Calculated properties

HSE06 gives the neutral point defect Tl_i in Tl2ThF6 [P-62m, hexagonal] (supercell size: 27 atoms) (remark: doubtful: the cell, or its vacuum, may be too small for this result) a calculated largest energy gap near the Fermi level of 1.627 eV.
r2SCAN gives La2Mg6Ge3 [P-62m, hexagonal] a DOS within ~0.4 eV of EF of 0.190 states/eV per atom.
WC predicts that the (110) face of NiCoAs [F-43m, cubic] (slab thickness = 5.7 Å) has a DOS within ~0.2 eV of EF of 0.689 states/eV per atom.
r2SCAN gives PtIrZr2Si2 [Pmn21, orthorhombic] a DOS within ~0.4 eV of EF of 0.459 states/eV per atom.
DSH predicts that the neutral point defect H_i in GaTl2YI6 [R3, rhombohedral] (supercell size: 30 atoms) has a calculated energy of the lowest unoccupied state relative to the highest occupied state of 1.856 eV, a total magnetic moment per cell of 1 μB and a max. atomic spin moment ms of 0.329 μB.
HSE06 predicts that the (11-20) face of SnPd [P63/mmc, hexagonal] (slab thickness = 6.1 Å) has a workfunction of 4.5 eV.
DD-PBE0 predicts that the point defect Gd_Sr in SrSiO3 [Pm-3m, cubic] (1 out of 8) has a calculated largest energy gap near the Fermi level of 4.836 eV and a calculated energy of the lowest unoccupied state relative to the highest occupied state of 0.000 eV.
PBEsol predicts that the (110) surface of half-Heusler ScNiSb [F-43m] (8.5 Å film) has a surface energy per unit area of 1.6 J/m².
PBEsol predicts that the point defect As_Sb (4-fold site) in Ni4IrCa2Sb3 [C222, orthorhombic] (1 out of 9) has a DOS within ~0.4 eV of EF of 0.829 states/eV per atom.
PBEsol gives the neutral point defect C_i in Ag3Pt2 [P2/m, monoclinic] (supercell size: 40 atoms) a DOS within ~0.4 eV of EF of 0.432 states/eV per atom.
r²SCAN+rVV10 gives the point defect Pb_Sn (site 3 of 5) in Sn7GeO8 [P4mm, tetragonal] (1 out of 14) a ΔE_sub of 0.2 eV.
HSE06 gives the (010) face of IrRb4O4 [C2/m, monoclinic] (slab thickness = 9.7 Å) an ionization potential of 3.9 eV.
PET-OMAD-S (machine-learned potential) predicts that IrMo3Ta4 [Pmmm, orthorhombic] has a V/N of 16 Å³/atom.
r2SCAN gives the (11-20) face of In2PdIrMg4 [P-6m2, hexagonal] (slab thickness = 4.6 Å) a mean nearest-neighbor separation of 2.701 Å, an extent of the slab's atomic coordinates along the surface normal of 3.224 Å and a minimum interatomic distance of 2.651 Å.
r2SCAN predicts that the (001) face of Rh2SrAs2 [P21/c, monoclinic] (slab thickness = 12.6 Å) has a calculated E_gap of 0.0 eV.
r2SCAN gives Mg substituting for Ti (next to 4 Al and 8 Co) in Ti2NbCo6Al3 [Pmm2] (1 in 8) a ΔE_sub of 0.8 eV.
r²SCAN+D3(BJ) predicts that NbZr2Se6 [C2/m, monoclinic] has an enthalpy of formation of -1.3 eV/atom.
HSE06 predicts that the neutral point defect V_Pt (4-fold site) in Pt3RhCa2Si4 [P-4m2, tetragonal] (40-site supercell, all Δμ = 0 relative to the elemental phases) (remark: doubtful: it includes the strain energy of another functional's geometry) has an E_form of 3.2 eV.
HSEsol predicts that the point defect Cl_S (next to 1 Cr and 2 In) in a sheet of CrInS3 (1 out of 12) (remark: doubtful) has a calculated largest energy gap near the Fermi level of 1.442 eV.
HSE12s gives the (101) face of ZnAuFe [P4/nmm, tetragonal] (slab thickness = 11.3 Å) a calculated E_gap of 0.0 eV.
HSE06 gives the (010) face of CuHf2Ge [P21/m, monoclinic] (slab thickness = 3.7 Å) a calculated E_gap of 0.0 eV.
PBEsol predicts that HgCdSSe [Pm, monoclinic] has a calculated energy of the lowest unoccupied state relative to the highest occupied state of 0.000 eV.
PBEsol predicts that Sn4SiCGe4 [P1, triclinic] has an enthalpy of formation of 0.2 eV/atom.
HSE06 predicts that W2Zr3 [Fmmm, orthorhombic] has a calculated E_gap of 0.0 eV.
HSE06 gives the (001) surface of Nb6Mo5Ge [Immm] (6.8 Å film) a calculated E_gap of 0.0 eV.
PBEsol+DMFT gives NiAl7 [Fm-3m] a largest long-lived d-shell local moment in the paramagnetic state of 0.046 μB and a largest instantaneous d-electron local moment of 0.977 μB.
r²SCAN+D3(BJ) predicts that CuFr2F5 [P4/mmm, tetragonal] (remark: doubtful: a reported test of magnetic order or of stability may not show what is said of it) has a max. atomic spin moment ms of 1.147 μB.
LDA gives the (11-20) face of Al3GaPSb3 [R3m, rhombohedral] (slab thickness = 4.2 Å) an ionization potential of 5.5 eV.
HSE06 predicts that the (100) face of Ag3Zr2 [P4/nmm, tetragonal] (slab thickness = 3.5 Å) (remark: doubtful: it includes the strain energy of another functional's geometry) has a surface energy per unit area of 1.6 J/m².
PBEsol+DMFT predicts that O substituting for Cl (2-fold site) in KMnCl3 [I4/mcm] (1 in 24) has a largest long-lived d-shell local moment in the paramagnetic state of 4.861 μB and a largest instantaneous d-electron local moment of 4.875 μB.
PBEsol predicts that the (110) face of Ag2PdY3 [P4/mmm, tetragonal] (slab thickness = 7.5 Å) has a DOS within ~0.2 eV of EF of 0.856 states/eV per atom.
HSE06 predicts that the (100) face of SnKH [Ama2, orthorhombic] (slab thickness = 11.7 Å) has an EA of 2.5 eV.